First-principles data

crystal	space group	method	result
Zr<sub>4</sub>BN	No. 74	r²SCAN	hyperbolic spectral bandwidth Δ(ħω) 0.00 eV; average imaginary part of the interband relative permittivity (800–2500 nm) 39
Rb<sub>2</sub>Hg<sub>7</sub>	No. 164	r²SCAN	formation energy from the elements -0.25 eV per atom
Cr(PO<sub>4</sub>)F	No. 15	r2SCAN+U	average chromium spin moment with its induced spin polarisation included 2 μ_B
YScNi2Ga2	P-3m1	r²SCAN	V<sub>zz</sub> at the Y nucleus -4.98 ×10²¹ V/m²; electric field gradient asymmetry η at the yttrium nucleus 0.00; V<sub>zz</sub> at the Sc nucleus 0.26 ×10²¹ V/m²; electric field gradient asymmetry η at the scandium nucleus 0.00; absolute value of eQV_zz/h at the scandium nucleus 1.37 MHz; highest NQR transition frequency for Sc 0.295 MHz
HfZrSi<sub>2</sub>O<sub>8</sub>	No. 119	r²SCAN	V<sub>zz</sub> at the Hf nucleus 12.2 ×10²¹ V/m²; electric field gradient asymmetry η at the hafnium nucleus 0.00; absolute value of eQV_zz/h at the hafnium nucleus 993 MHz; highest NQR transition frequency for Hf 213 MHz; V<sub>zz</sub> at the Zr nucleus 5.60 ×10²¹ V/m²; electric field gradient asymmetry η at the zirconium nucleus 0.00
TlNpS<sub>2</sub>F	No. 11	r2SCAN+rVV10	volume 25.8 Å3/atom
ScVCo<sub>2</sub>Sb<sub>2</sub>	No. 31	r²SCAN	formation energy from the elements -0.52 eV per atom
Mn3B2	P4/mbm	r²SCAN	interband ε<sub>2</sub> at 3 eV 13; interband ε<sub>2</sub> at 5 eV 9.4